Calculated properties

- YSc2In2N5 [Imm2]: r²SCAN electron effective mass m* 0.32 m₀
- 2H-SiC [P63mc, #186], +1.5% biaxial strain parallel to (0001), zero out-of-plane strain: LDA electron effective mass m* 0.36 m₀ [experiment: unstrained SiC (α, P63mc): electron mass 0.6 m_e (averaged effective mass)]
- monoclinic ZrO2 [P21/c], +1.6% biaxial strain in the (010) plane: revPBE (remark: doubtful) electron effective mass m* 2.98 m₀
- Sr2CP2Cl2 [C2/m], -3% biaxial strain in the (001) plane, other dimensions held: GLLB-SC (remark: doubtful) electron effective mass m* 2.77 m₀
- monoclinic GeSiN2O [P21, #4], +3% biaxial strain parallel to (100), zero out-of-plane strain: GGA-PBE electron effective mass m* 0.39 m₀
- MoSeS [P-3m1]: PBE+D3(BJ) electron effective mass m* 0.63 m₀
- orthorhombic In2AlN3 [Cmc21, #36]: PBEsol+D3 electron effective mass m* 0.12 m₀
- spinel CdAl2O4: GLLB-SC electron effective mass m* 0.37 m₀
- tetragonal ordered Hf0.25Zr0.75S2 [P-4m2, #115]: vdW-DF electron effective mass m* 0.23 m₀
- Ga5AlP6 [P3m1], -0.5% uniaxial strain along [1-100]: GGA-PBE (remark: doubtful) electron effective mass m* 0.17 m₀
- monoclinic ordered Hf0.5Zr0.5S2 [P2/m, #10], biaxially strained by +2% in the (100) plane: WC (remark: doubtful) electron effective mass m* 0.63 m₀
- tetragonal AlNbO4 [P-4m2, #115]: GLLB-SC (remark: doubtful) electron effective mass m* 1.02 m₀